Computed values

- D022 NbAl3, applied [100]–[001] shear of +1.5%: r2SCAN meta-GGA calculated bandgap 0.00 eV [lab value: unstrained NbAl3 (phase not stated): band gap = 0 eV (metallic, no gap)]
- C10H14MgN4O8 (space group P-1): r²SCAN+D3(BJ) calculated bandgap 3.51 eV
- trigonal scandium indium aluminum nitride (ScInAlN3) (space group P3m1), +2.4% [0001] uniaxial strain: r2SCAN meta-GGA calculated bandgap 1.21 eV
- rhombohedral TaNbMo12 intermetallic (space group R-3): HSE06 hybrid DFT calculated bandgap 0.00 eV
- orthorhombic HCl (space group Pnma): SCAN calculated bandgap 6.42 eV
- TaW4MoN6 (space group P-6m2): PBEsol+DMFT calculated bandgap 0.00 eV
- monoclinic Li2CdSiS2Se2 (space group Cc): HSE12 calculated bandgap 3.40 eV
- monoclinic hafnium titanium molybdenum nitride (HfTiMo2N2) (space group Pm), applied [001]–[010] shear of +2.25%: HSE06 hybrid DFT calculated bandgap 0.00 eV
- Pb2MgZnS4 (space group Pm), on the lattice of Pb2MgZnSe4: WC (remark: doubtful: a control may not isolate what it is meant to, or may not be quite as described) calculated bandgap 1.99 eV
- monoclinic lanthanum zinc silicide (LaZnSi2) (space group P21/m): HSE06 hybrid DFT calculated bandgap 0.00 eV
- monoclinic SiH4 (space group C2/c), 4 GPa: r²SCAN0 calculated bandgap 6.86 eV
- monoclinic barium copper cadmium telluride (Ba2Cu2Cd2Te5) (space group C2/m): HSE06 hybrid DFT calculated bandgap 1.57 eV